Crystal, Symmetry, Theory, Remark, ΔH_f [eV per atom]
Heusler TiCu2In, -, PET-OMat-S (machine-learned potential), -, -0.12
Nb3W4Mo, P4/mmm, PET-OMat-S (machine-learned potential), -, -0.03
Cu2Ga3, P-3m1, r2SCAN-L, -, -0.02
SrAl2Zn2Ga2, R-3m, PET-OMat-S (machine-learned potential), -, -0.19
Au3InSb2, I4/mmm, SevenNet-l3i5 (machine-learned potential), -, -0.10
ZrRh2Ni, P4/mmm, AM05, -, -0.61
Ca2ScSe3, Immm, r2SCAN+SOC, -, -2.10
InSeF, C2/m, rSCAN, doubtful: it includes the strain energy of another functional's geometry, -1.59
Hf2PtSe3STe2, Cm, rVV10, -, -0.82
Al7P2AsSb4, R3m, DFT-PBEsol, -, -0.23
Na2AgPO4, I-42m, MACE-MPA-0 (machine-learned potential), -, -1.94
Ti2MoZr6N3, C2/m, PET-OMat-S (machine-learned potential), -, -0.86
TiGeSi, C2/c, DFT-r2SCAN, -, -0.44
NaGaSnO4, I-4, DFT-HSE06, doubtful: it includes the strain energy of another functional's geometry, -1.74
Cd2Hg2SSe2Te, C2, PET-OMat-S (machine-learned potential), -, -0.37
V3Fe, Pm-3n, MACE-MPA-0 (machine-learned potential), -, -0.17
TaVGe, P-62m, MACE-MPA-0 (machine-learned potential), -, -0.37
Pd4Zn2InSn, P4/mmm, GAM, -, -0.61
Ca2YMg3, P4/mmm, optB88-vdW, -, -0.10
Ca2Cu, I4/mmm, TM, -, 0.07
BaAl2Te4, Cccm, PET-OMAD-S (machine-learned potential), -, -0.86
Ga4B3P7, R3m, MS1, doubtful: it includes the strain energy of another functional's geometry, -0.21
WAlO4, C2/m, DFT-HSE06, -, -2.52
La6Pb3O2, I4/mmm, DFT-PBEsol, -, -1.45